F-transfer step from adsorbed CF2O to the Ru(0001) surface, CF2O* → CFO* + F* by harmonic transition-state theory on r2SCAN+rVV10//rev-vdW-DF2 (remark: the same calculation in rev-vdW-DF2 missed its lab check on barriers) -> log10 k_fwd (s⁻¹) at 200 °C 12.0, log10 k_fwd (s⁻¹) at 300 °C 12.1, log10 k_fwd (s⁻¹) at 400 °C 12.1, log10 of the reverse reaction rate per site in s⁻¹ at unit coverages and 300 °C 2.4, log10 γ at 300 °C, γ = reaction probability per gas-surface collision 0.0
F-transfer step from adsorbed AlF2 to the Mo(321) surface, AlF2* → AlF* + F* by harmonic transition-state theory on rev-vdW-DF2 (remark: this method missed its lab check on barriers) -> log10 k_fwd (s⁻¹) at 200 °C 11.4, log10 k_fwd (s⁻¹) at 300 °C 11.6, log10 k_fwd (s⁻¹) at 400 °C 11.7, log10 of the reverse reaction rate per site in s⁻¹ at unit coverages and 300 °C 8.9
surface reaction RhCl(PF3)2* + H* ⟶ Rh(PF3)2* + HCl* on the Rh(211) slab by harmonic transition-state theory on RPBE//rev-vdW-DF2 (remark: a bond is so stretched that an adsorbate may be little more than its pieces; freeing the products takes more than this barrier; the barrier may be far too high, as the path may not begin at the reactant's lowest pose; probably too high; only an estimate, as no saddle converged; a reactant or product has no intact minimum) -> log10 of the forward rate constant in s⁻¹ at 200 °C, per site at unit coverages 4.5, log10 of the forward rate constant in s⁻¹ at 300 °C, per site at unit coverages 6.3, log10 of the forward rate constant in s⁻¹ at 400 °C, per site at unit coverages 7.6
H-transfer step from adsorbed WHO2Cl to the W(110) surface, WHO2Cl* → WO2Cl* + H* by harmonic transition-state theory on rev-vdW-DF2 (remark: this method missed its lab check on barriers) -> log10 k_fwd (s⁻¹) at 200 °C 12.8, log10 k_fwd (s⁻¹) at 300 °C 12.9, log10 k_fwd (s⁻¹) at 400 °C 13.0, log10 of the reverse reaction rate per site in s⁻¹ at unit coverages and 300 °C 8.4